Calculated properties

- hexagonal La₃TiBi₅ (P6₃/mcm), Sc_La, 1-in-12 replacement: HSE06 hybrid DFT substitution energy 1.50 eV
- monoclinic Ba₂CaTaO₆ (C2/m), Na_Ca, 1-in-4 replacement: DFT (PBEsol) substitution energy 5.07 eV
- Sc2In3AlN6 (P31m), Si substituting for N (next to 3 In and 1 Sc), 1 in 18: HSE06 hybrid DFT (remark: doubtful: it includes the strain energy of another functional's geometry) substitution energy 4.85 eV
- trigonal CoAu₃Al₆ (P3m1), Cd_Au (next to 7 Al), 1-in-12 replacement: BEEF-vdW substitution energy 1.94 eV
- stannite Cu₂ZnGeS₄ (I4̄2m), In_Zn, 1-in-5 replacement: r2SCAN meta-GGA substitution energy 1.51 eV
- trigonal In₄Al₂N₅P (P3m1), O_N (site 5 of 5), 1-in-15 replacement: r²SCAN+D3(BJ)-ATM (remark: doubtful) substitution energy -1.92 eV
- monoclinic K₂Sn₂S₅ (C2/c), Se_S (site 1 of 3), 1-in-20 replacement: r²SCAN+rVV10 (remark: doubtful: it includes the strain energy of another functional's geometry) substitution energy 0.16 eV
- monoclinic LuMn₄Al₈ (C2/m), Ni_Al (14-fold site), 1-in-16 replacement: DFT (PBEsol) substitution energy 0.65 eV
- Ti4VC2N3 (R3m), Sn substituting for Ti (site 1 of 4), 1 in 16: r2SCAN meta-GGA substitution energy 6.92 eV
- Ca3Au2Zn2Sb4 (P-3m1), Ba substituting for Ca (12-fold site), 1 in 9: DFT (PBEsol) substitution energy -0.26 eV
- thortveitite-type In₂Si₂O₇, Zn_In, 1-in-6 replacement: vdW-DF2 (remark: doubtful: it includes the strain energy of another functional's geometry) substitution energy 1.80 eV
- TiTa2W3 (P4/mmm), Mo substituting for Ta, 1 in 8: PET-OMAD-S (machine-learned potential) substitution energy -0.12 eV
- tetragonal TiAu₄Zn₃ (P4/mmm), Cu_Au, 1-in-16 replacement: PET-OMat-S (machine-learned potential) substitution energy 0.39 eV
- cubic Ba₂ScRuO₆ (Fm3̄m), La_Ba, 1-in-6 replacement: optPBE-vdW (remark: not the ground state; doubtful: it includes the strain energy of another functional's geometry) substitution energy -1.51 eV
- δ-AuSn, Ti_Sn, 1-in-16 replacement: SevenNet-l3i5 (machine-learned potential) substitution energy 0.33 eV
- rhombohedral Cd₇Se₅Te₂ (R3m), In_Cd (site 7 of 7), 1-in-21 replacement: HSE06 hybrid DFT (remark: doubtful: it includes the strain energy of another functional's geometry) substitution energy 0.98 eV